Simulation summary

At the DFT-LDA level, Ba2TiPbO6 (space group P4/mmm) shows a DOS at the Fermi level of 0.026 states/eV per atom.

According to DFT (PBEsol), Pd2HgAg (space group C2/m) (+1% biaxial strain in the (010) plane) has a DOS at the Fermi level of 0.444 states/eV per atom, an energy relative to the unstrained structure of 2.525 meV atom⁻¹ and an avg. in-plane stress (+ = tension) of 2.259 GPa.

According to DFT (PBE), AuHgPb8 (space group C222) (remark: doubtful) has a DOS at the Fermi level of 0.388 states/eV per atom.

According to DFT (PBEsol), TiBiFe2O6 (space group R3) (remark: not the ground state) has a DOS at the Fermi level of 0.720 states/eV per atom, a spin polarisation near the Fermi level of -100 % and a highest spin magnetic moment among all atomic sites of 3.797 μB.

According to WC, CaCdO2 (space group P4/mmm) has a DOS at the Fermi level of 0.101 states/eV per atom.

According to DFT-LDA, PtZnGe2 (space group P-3m1) (on the lattice of PtZnSn2) has a DOS at the Fermi level of 0.426 states/eV per atom and an average Fermi velocity of 7.087 10⁵ m/s.

According to DFT-LDA, PdNiSi (space group F-43m) (remark: doubtful) has a DOS at the Fermi level of 0.556 states/eV per atom.

At the DFT (PBEsol) level, ordered Zn0.25Cd0.75O (space group Pm-3m) shows a DOS at the Fermi level of 0.068 states/eV per atom.

According to DFT-LDA, CaGa5 (space group F-43m) (at 1 GPa) has a DOS at the Fermi level of 0.595 states/eV per atom.

At the LDA (VWN) level, TaZn2 (space group Fd-3m) (-1% uniaxial strain along [111]) shows a DOS at the Fermi level of 0.388 states/eV per atom.

According to revTPSS, Mn4Bi3As (space group P-6m2) has a DOS at the Fermi level of 0.454 states/eV per atom, a spin polarisation near the Fermi level of 19.57 % and a highest spin magnetic moment among all atomic sites of 3.553 μB.

According to r2SCAN meta-GGA, L12 Pt3In (space group Pm-3m) (+0.8% biaxial strain in the (111) plane) has a DOS at the Fermi level of 0.756 states/eV per atom and an average Fermi velocity of 4.095 10⁵ m/s.

At the DFT (PBE) level, Ni (space group P63/mmc) (no spin) shows a DOS at the Fermi level of 3.771 states/eV per atom and an average Fermi velocity of 1.259 10⁵ m/s.

At the PBE+D3(BJ) level, MoNbS2Se2 (space group P-6m2) shows a DOS at the Fermi level of 0.498 states/eV per atom.

According to DFT (PBE), SnMoSe4 (space group P-6m2) (at 6 GPa) has a DOS at the Fermi level of 0.333 states/eV per atom.

At the DFT-LDA level, CoPt2Si6 (space group Immm) shows a DOS at the Fermi level of 0.155 states/eV per atom.